DFT results

Calculations on a $\mathrm{V_{Ti}}^{0}$ center (site 2 of 2) in Nb$_3$TaTi$_4$C$_8$ (space group C2/m, #12) (supercell size: 48 atoms) with DFT-PBEsol yield an electronic density of states near the Fermi level (within about 0.4 eV) of 0.283 states/eV per atom.
Calculations on Bi$_2$Ag$_9$Y (space group P$\bar{1}$, #2) with DFT (r2SCAN) yield an electronic density of states near the Fermi level (within about 0.4 eV) of 0.412 states/eV per atom.
With DFT-PBEsol, we obtain for a $\mathrm{P_{C}}$ center (site 3 of 3) in Al$_2$VTi$_3$C$_2$ (space group P$\bar{3}$m1, #164) (25% P doping) an electronic density of states near the Fermi level (within about 0.4 eV) of 0.508 states/eV per atom.
With DFT-PBEsol, we obtain for a neutral Ge vacancy in Sc4GeSe3 (space group I4/mmm) (32-atom cell) an electronic density of states near the Fermi level (within about 0.4 eV) of 0.503 states/eV per atom.
With TM, we obtain for IrTa (space group Pmma, #51) an electronic density of states near the Fermi level (within about 0.4 eV) of 0.768 states/eV per atom.
Calculations on Ti$_3$Hf$_2$Si$_4$ (space group P2$_1$/c, #14) with r2SCAN+SOC yield an electronic density of states near the Fermi level (within about 0.4 eV) of 0.562 states/eV per atom.
Calculations on a $\mathrm{V_{Sn}}^{0}$ center (next to 6 Ag, 2 In and 4 Sn) in Sn$_2$InAg$_7$Au$_2$ (space group Amm2, #38) (supercell size: 36 atoms) with rVV10 (remark: doubtful) yield an electronic density of states near the Fermi level (within about 0.4 eV) of 0.249 states/eV per atom.
Calculations on a $\mathrm{Ni_{Ge}}^{0}$ center (9-fold site) in Ni$_4$Sc$_3$Ge$_4$ (space group Immm, #71) (supercell size: 33 atoms) with DFT (r2SCAN) (remark: doubtful: the average over energy may be far from the value at the Fermi level itself, and can even change the other way) yield an electronic density of states near the Fermi level (within about 0.4 eV) of 0.553 states/eV per atom.
With hybrid DFT (HSE06), we obtain for FeMn$_5$Ge$_3$ (space group P6$_3$/mcm, #193) an electronic density of states near the Fermi level (within about 0.4 eV) of 0.388 states/eV per atom, a spin polarization near the Fermi level of -29.75 % and a max. atomic spin moment m$_s$ of 3.838 μB.
Calculations on a $\mathrm{Cr_{Fe}}$ center (site 3 of 3) in Fe$_{12}$Sc (space group I4/mmm, #139) (1-in-24 replacement) with DFT-PBEsol (remark: doubtful) yield an electronic density of states near the Fermi level (within about 0.4 eV) of 1.233 states/eV per atom, a spin polarization near the Fermi level of 7.98 %, a M$_{tot}$ per cell of 39.8 μB and a max. atomic spin moment m$_s$ of 2.288 μB.
With hybrid DFT (HSE06), we obtain for a $\mathrm{Fe_{Cu}}$ center (site 2 of 4) in Cu$_3$Pt$_2$ (space group P4/mmm, #123) (16.7% Fe doping) an electronic density of states near the Fermi level (within about 0.4 eV) of 0.316 states/eV per atom, a spin polarization near the Fermi level of -15.05 %, a M$_{tot}$ per cell of 4.007 μB and a max. atomic spin moment m$_s$ of 3.563 μB.
With DFT-PBEsol, we obtain for a neutral Sn-on-Ca antisite in CaZn2Sn2 (space group P4/nmm) (30-atom cell) an electronic density of states near the Fermi level (within about 0.4 eV) of 0.274 states/eV per atom.
Calculations on a $\mathrm{V_{W}}^{0}$ center (site 2 of 2) in WNb$_2$TiC$_2$ (space group Pm, #6) (supercell size: 24 atoms) with HSEsol yield an electronic density of states near the Fermi level (within about 0.4 eV) of 0.387 states/eV per atom.
Calculations on IrV$_3$Zr$_2$ (space group P6$_3$/mmc, #194) with r2SCAN+D3(BJ) yield an electronic density of states near the Fermi level (within about 0.4 eV) of 0.935 states/eV per atom.
With r2SCAN+SOC, we obtain for a $\mathrm{Al_{Zn}}^{0}$ center in Al$_3$Zn$_2$Y$_3$ (space group Cmcm, #63) (supercell size: 48 atoms) an electronic density of states near the Fermi level (within about 0.4 eV) of 0.627 states/eV per atom.
With hybrid DFT (HSE06), we obtain for Ru$_9$Sc$_{18}$Mg$_{25}$Ca$_2$ (space group Cm, #8) (pair in the close arrangement) an electronic density of states near the Fermi level (within about 0.4 eV) of 0.347 states/eV per atom.